First-principles data

r²SCAN+rVV10//rev-vdW-DF2 run on orthorhombic TiSi2 (titanium disilicide) [Fddd], (113) surface plane, outer planes as cut: Ti/Si/Si/Si at depths of 0.0/0.2/0.8/1.0 Å, axes: 4.8 × 8.3 × 8.5 Å (remark: not checked against measurements) finished: vacuum work function = 3.75 eV; vs lab value: TiSi2 (Fddd): work function = 3.95 eV
rev-vdW-DF2 run on cubic RuAl (ruthenium monoaluminide) [Pm-3m], (111) surface plane, outer planes as cut: Ru/Al/Ru/Al at depths of 0.0/0.9/1.7/2.6 Å (remark: not checked against measurements) finished: vacuum work function = 4.81 eV
RPBE//rev-vdW-DF2 run on orthorhombic Ni2Si (dinickel silicide) [Pnma], (111) surface plane, outer planes as cut: Si/Ni2/Si/Si at depths of 0.0/0.2/0.4/0.6 Å, axes: 5.0 × 3.7 × 7.0 Å (remark: not checked against measurements) finished: vacuum work function = 4.56 eV; vs lab value: Ni2Si (Pnma): work function = 4.9 eV
RPBE//rev-vdW-DF2 run on cubic RuSi (ruthenium monosilicide) [Pm-3m], (211) surface plane (remark: not checked against measurements) finished: vacuum work function = 4.47 eV